{"compound": "Cd2Hg4Se3S3", "space_group": "P1", "system": "-1% biaxial strain in the (010) plane", "method": "r2SCAN", "energy relative to the unstrained cell [meV/atom]": 1.387, "mean in-plane stress, positive in tension [GPa]": -0.747}